| Crystal | Space group | Theory | Remark | Mixing energy relative to Ta6CN2 and Nb6CN2 in the P-31m structure [meV/atom] |
|---|---|---|---|---|
| Ta2Nb4CN2 | C2 | WC | doubtful: it includes the strain energy of another functional's geometry | -4.037 |